DFT results

compound & case & theory & remark & result \\
\hline
hydroxylated α-quartz SiO$_2$(0001) (9.7 geminal silanols/nm²) & etch step (*O)2SiF2 + PF5(g) → (*O)SiF3 + *OPF4 (PF5 breaking the Si-O back bond), A$_{cell}$ = 1.44 nm² & HSE06-D3(BJ)//r²SCAN+rVV10 & r2SCAN+rVV10 missed its lab check on barriers & activation barrier (from the adsorbed state) 3.18 eV; transition-state energy (relative to the separated reactants) 2.79 eV; reverse barrier 0.53 eV; overall barrier (largest rise from any state to a later one) 3.18 eV \\
otherwise H-covered Si(001)-(2×1) with an in-plane strain of +3.0% & reaction Cl* + H* → HCl(g) (recombinative desorption) with one atom from each of two neighbouring top atoms that aren't dimerised (SiH-Cl and SiH-H), in-plane supercell area 2.51 nm² & ωB97M-V//r²SCAN+rVV10 with a CCSD(T) cluster correction & r2SCAN+rVV10 missed its lab check on barriers; a lower path may exist & activation barrier 2.43 eV; reverse barrier (from the adsorbed products) 1.56 eV \\